Calculated properties

Crystal, Symmetry, Theory, Volume [Å³/atom]
SrCaTiO4, P4/nmm, r²SCAN, 13.0
Ba3NaS3Si, #217, r²SCAN, 31.2
BInTi, #8, r²SCAN, 15.0
CoNi2Zn, #123, r²SCAN, 11.1
Gd3LuO16Pa4, #115, r²SCAN, 13.0
NbO5W, #15, r²SCAN+U, 12.2
KLa4O4Te3Tl, #123, r²SCAN, 25.0
As2Ga12P9Sb, #8, r²SCAN+rVV10, 21.1